DFT results

With r2SCAN, we obtain for Mg2Pt3Sb (No. 166) a N_5d(E_F) of Pt in states/(eV·Pt atom) of 0.24, a N_5s(E_F) of Sb in states/(eV·Sb atom) of 0.099 and a N_5p(E_F) of Sb in states/(eV·Sb atom) of 0.37. With HSE06, we obtain for TlAcI4 (C2/m) a calculated energy gap of 3.07 eV. Calculations on AgGeTm (No. 189) with r2SCAN yield a plasma frequency ω_p of 1.37 eV, a root mean square (RMS) electron velocity on the Fermi surface of 3.92 ×10⁵ m/s, a figure of merit ρ_0λ of 112 ×10⁻¹⁶ Ω m², a minimum plasma frequency of 0.91 eV, a Drude plasma energy (maximum over directions) of 2.00 eV and an electrical resistivity times electron mean free path (ρ·λ) for transport along the best axis of 56.8 ×10⁻¹⁶ Ω m². Calculations on F5K2RbV (No. 71) with r2SCAN+U yield an average Rb Bader charge of 0.90 e, an average K Bader charge of 0.88 e, an average V Bader charge of 1.60 e and an average F Bader charge of -0.85 e.